Calculated properties

Al₂Ir₂Nd [P4/nmm]
functional: r2SCAN
volume: 18.4 Å³/atom

GaAlAsP [I212121]
functional: a search for surface states (r2SCAN)
remark: may differ on a face or cut of like energy
calculated semilocal surface band gap: 1.36 eV

LaAgPb [P63mc]
functional: r2SCAN
bulk modulus: 63 GPa

AgGaSe₂(0 0 1) surface [P4̄m2]
functional: r2SCAN+rVV10
remark: may be polar
surface energy: 1.14 J/m2

Ba2NF [R-3m]
functional: DD-RSH-CAM with spin-orbit coupling
calculated band gap: 2.59 eV

Ge₄Se₉(0 0 1) surface [Pca2₁]
functional: HSE06, as a correction to r2SCAN+rVV10
remark: from the mean of two unlike faces
ionisation energy by HSE06 at the most stable face: 6.09 eV
electron affinity by HSE06: 3.87 eV

SSeZn₂ [P4̄m2]
functional: r2SCAN
net moment: 0.00 μB/atom

O₈SnZr₃(1 1 1̄) surface [P1]
functional: r2SCAN
surface energy: 1.29 J/m2

pyrochlore O₇Tb₂Ti₂
functional: r2SCAN
shear modulus: 111 GPa
Young's modulus: 283 GPa

Sn2Ge2O7 [C2]
functional: HSE06
calculated band gap: 2.84 eV

NRhZr₃ [Cmcm]
functional: r2SCAN
volume: 16.9 Å³/atom

AgFeO₇V₂ [P1̄], neutral vacant O site (Va(O))
functional: r2SCAN+U
change of the net moment by a vacancy: 0.00 μB

Ca₃IrZn₂ [Pnma]
functional: PBEsol
volume: 24.7 Å³/atom

Mo₆Na₉O₂₄Sc [R3̄]
functional: r2SCAN
energy of formation: -2.31 eV/atom

La₆O₁₂W [R3̄]
functional: DD-r2SCANH with spin-orbit coupling
calculated band gap: 5.29 eV

Be₂MgO₁₀Si₂Y₂ [P2₁/c]
functional: r2SCAN
energy of formation: -3.35 eV/atom

O₆Pb₃Ti [C2/m]
functional: r2SCAN
volume: 13.5 Å³/atom

Ba3Nb4O12 [Im-3m]
functional: HSE06
net moment: 0.03 μB/atom

CuZn2InSe4 [I-42m]
functional: r2SCAN+rVV10
elongation of the equilibrium shape: 1.03
flatness of the equilibrium shape: 1
share of the equilibrium shape on its main form of face: 56 %
mean surface energy of the equilibrium shape: 0.58 J/m²
formation energy of a 5 nm particle: -0.568 eV per atom
sphericity of the equilibrium shape: 0.92

B₂NiO₆Sn [R3̄]
functional: r2SCAN+U+rVV10
density: 5.22 g/cm³
energy above competing phases: -27 meV/atom

NO₂Zr₆ [Pnnm], neutral vacant N site (VN), nitrogen-rich environment
functional: r2SCAN
defect formation energy: 3.89 eV

Cu₂Ni₅V [I4/mmm]
functional: r2SCAN
energy of formation: -0.09 eV/atom

chalcopyrite InLiSe₂(1 0 1) surface
functional: r2SCAN+rVV10
surface energy: 0.58 J/m2

AsRhS [P2₁3]
functional: r2SCAN+rVV10
net moment: 0.00 μB/atom